Simulation summary

FeGa (R-3m)
functional: DFT (r2SCAN)
L*: 82
CIELAB a*: 0.00
CIELAB b*: 7
CIELAB chroma C*: 7

hexagonal Sc₄C₂TeSe (P-6m2, hexagonal)
functional: DFT (r2SCAN)
L*: 70
CIELAB a*: -9
CIELAB b*: 9
CIELAB chroma C*: 13

tetragonal Au₂Zn₂In (P4/mbm, tetragonal)
functional: DFT (r2SCAN)
L*: 92
CIELAB a*: 0.00
CIELAB b*: 0.00
CIELAB chroma C*: 0.00

monoclinic Ba₃Mg₂In₄ (C2/m, monoclinic)
functional: DFT (r2SCAN)
L*: 76
CIELAB a*: 1
CIELAB b*: -1
CIELAB chroma C*: 2